- SiH3SiH2SiH2* on CH3-precovered Si-terminated t-WSi2(112) (4.8 CH3 per nm²), A = 1.24 nm²: rev-vdW-DF2 closest Si(ads)–W(surf) contact 2.63 Å, shortest bond from adsorbate Si to surface Si 2.81 Å, longest Si-H bond length in the adsorbate 1.51 Å, maximum Si–Si bond distance in the adsorbate 2.37 Å
- isolated Ti adatom on Zn(0001): r²SCAN+rVV10 (remark: this method missed its lab check on barriers; functionals disagree on its spin) hopping barrier along the easiest diffusion direction 0.249 eV
- thermal ALD of Ru on Ru(10-11) from RuCp2, then NH3, doses: 10 Pa for 2 s then 100 Pa for 10 s, with 5 s purges: a mean-field microkinetic model on optB88-vdW//rev-vdW-DF2 (worse than guessing on published processes) (remark: this model missed its lab check; the model has no sink for the precursor's carbon, so any that stays limits growth; no growth of Ru, with solid C favoured; that may be false, as this functional puts deposition too far uphill) net number of Ru atoms deposited per unit area per cycle at 100 °C 0.00 atoms/nm², net number of Ru atoms deposited per unit area per cycle at 200 °C 0.00 atoms/nm², net number of Ru atoms deposited per unit area per cycle at 300 °C 0.00 atoms/nm²
- a-InGaZnO4, reaction In-O + HF → In-F + H-O of one molecule with one In-O bond, bond length 2.15 Å (representative site), attacked In bonded to 5 O, leaving O bonded to 1 Ga, 1 Zn and 2 In, angles to the bond 105°, 106° and 120°: rev-vdW-DF2 on r²SCAN+rVV10 geometries (remark: the same calculation in r2SCAN+rVV10 missed its lab check on reaction energies; a learned potential made the glass; other bonds change too; the search is unsure in glasses with a metal; the molecule falls apart with no barrier; the attacked bond doesn't fully break) E(product) − E(empty glass) − E(free molecule) 0.27 eV
- amorphous 1:1:4 indium-gallium-zinc oxide, O atom (bonded to 4 Zn; 3.61 Å from the defect) at interstitial H (charge -1; as a hydroxyl; nearest metals Zn at 2.3 Å, Zn at 2.5 Å, Zn at 2.5 Å, Zn at 2.6 Å and Ga at 2.9 Å): LAK on r²SCAN geometries (remark: such values missed their lab check; a learned potential made the glass; it may ionize in a larger cell; metals trap two of the electrons, and in HSE06 such forms are almost never as stable as charge +1; includes a lasting rearrangement of the glass) ¹⁷O C_Q -1.46 MHz
- bare Mo(110) slab, C atom (in C3H11AlN; bonded to 3 H and N; one of 3 alike) of reacted AlH3(NMe3) (split into C3H11AlN (on Mo) and H (on Mo)), coverage 0.89 × 10¹⁴ cm⁻²: r²SCAN+rVV10 (remark: other products may be lower) length of the C–H bond 1.09 Å, length of the C–N bond 1.48 Å, z coordinate relative to the highest non-hydrogen atom of the slab without adsorbate 4.5 Å
- SnSSe-on-GaSe heterobilayer in the AbbA CbA stacking, SnSSe planes Se-Sn-S bottom to top, stacking listed bottom to top, anions in uppercase, layers strained to a common in-plane lattice constant: optB86b-vdW (remark: not checked against measurements) potential step ΔV (upper minus lower vacuum) -399.7 mV, interlayer shear frequency ω_S in the rigid-layer model 15.5 cm-1, rigid-layer breathing mode frequency 26.4 cm-1
- F-43m InSb containing 4.5×10²⁰ cm⁻³ of Ge_Sb defects (3.12% of Sb sites), periodically repeated neutral impurity, at the pure host's r2SCAN+rVV10 lattice constants, SOC not included: r2SCAN (remark: not checked against measurements) impurity scattering potential for holes (rms matrix element times cell volume) at q = 0.48 Å⁻¹ and 0.25 eV from the valence band edge 39 eV Å³
- wurtzite AlN [P6_3mc], Be-Ge pair (Be_Al–Ge_Al), charge +1, spin 1/2, about C1 symmetry, nucleus: N with 4 Al at 1.89 to 1.90 Å, 2.89 Å from the atom with the most spin: HSE06 smallest-magnitude principal value of the ¹⁴N hyperfine tensor 0.90 MHz, nitrogen-14 hyperfine interaction tensor eigenvalue with the middle absolute value 0.94 MHz, ¹⁴N HFC tensor principal value of greatest magnitude 8.66 MHz, core-polarization correction to the ¹⁴N Fermi-contact hyperfine coupling -2.42 MHz
- fluorinated rutile SnO2(110), with 9.3 F per nm², ligand transfer F* + TiCl4 → Cl* + TiFCl3, which hands Cl to a top Sn atom (originally bonded to 5 O and 1 F), 1.29 nm² cell: HSE06-D3(BJ)//r²SCAN+rVV10 (remark: not checked against measurements; its electronic state is in doubt; sensitive to the slab's thickness) ΔE of the deepest bound state found vs. the separated reactants -1.24 eV, ΔE from the most strongly bound state found to the isolated products 0.72 eV
- SiH3SiHSiH3/Si-terminated Mo3Si(110) with an F precoverage of 14.8 nm⁻², A = 1.35 nm²: RPBE//rev-vdW-DF2 (remark: the same calculation in rev-vdW-DF2 missed its lab check on clean surfaces; the surface itself rearranges; the layer rearranges into a lower form than its reference; an adsorbate has partly split; may include a further rebuilding of the surface) change in adsorption energy relative to the clean surface (positive = weaker binding) 2.87 eV
- Ge(100)-(2×1), with one OH and one H on each dimer, and every OH on the same side of the row, band of the O-H stretch of OH bonded to Ge (one mode per cell) at the reacting site after the step O-H* + SiMe3(NMe2) → O-SiMe3* + HNMe2, 1.3 nm² cell: rev-vdW-DF2 (remark: not checked against measurements; the product may have lower forms) IR intensity per cell from the dynamic dipole normal to the surface 16 km/mol
- amorphous In-Ga-Zn oxide (In:Ga:Zn = 2:1:3), Zn atom (neighbours O at 1.89, 1.93, 2.10 and 2.12 Å; nearest metal Zn at 2.89 Å; 2.23 Å from the defect) at an O vacancy holding one H (charge 0; as H on metal; the missing O was bonded to 1 In and 2 Zn; nearest metals Zn at 1.9 Å, In at 2.2 Å, Zn at 2.2 Å, In at 2.8 Å and Zn at 3.1 Å): LAK on r²SCAN geometries (remark: not checked against measurements; a learned potential made the glass; it may ionize in a larger cell; the isotropic part lacks core polarization; this form is never the stable one in HSE06) isotropic value of the ⁶⁷Zn hyperfine A tensor 6.0 MHz, principal ⁶⁷Zn HFCC (smallest in magnitude) -1.9 MHz, ⁶⁷Zn hyperfine principal value (intermediate in magnitude) 4.1 MHz, largest-magnitude principal value of the ⁶⁷Zn hyperfine tensor 15.8 MHz
- H-substituted R3m InGaZnO4 (O-site fraction 1%, dopant density 4.9×10²⁰ cm⁻³), layered crystal, Ga and Zn never sharing a layer, neutral dopant supercell, site bonded to 1 Ga and 3 Zn, cell not relaxed after doping (undoped r2SCAN lattice), no spin-orbit: LAK on r²SCAN geometries (remark: the same calculation in HSE06 missed its lab check) m_opt,∥c (undoped host, RBA, matched electron concentration) 0.361 m₀, conductivity effective mass perpendicular to c (pristine host, rigid-band model, same electron density) 0.358 m₀
- BCl2 adsorbed on the Rh(100) surface: rev-vdW-DF2 (remark: this method missed its lab check; some starts fell apart, so it may be short-lived) formation energy relative to HCl(g), BH3(g) and H2(g) -3.49 eV
- interstitially incorporated O close to where the SiO2 film meets the 4H-SiC(1-100) substrate, on the a-SiO2 side, 0.1 Å from interface 2, bonds to Si: 3 at charge +2, 2 at charge -2: HSE06 (remark: one site in one model; includes a wider rearrangement of the stack; the defect moves or rebonds away from this site; this method missed its lab check; includes rebonding) vertical charge transition level (charge +1 to 0) above the valence-band maximum of 4H-SiC 2.85 eV, Franck-Condon relaxation energy in charge state 0 after the vertical transition from +1 1.67 eV, vertical charge transition level (charge 0 to +1) above the valence-band maximum of 4H-SiC -0.09 eV, Franck-Condon relaxation energy in charge state +1 after the vertical transition from 0 1.27 eV, mass-weighted distortion ΔQ (+1/0) 13.0 amu^½ Å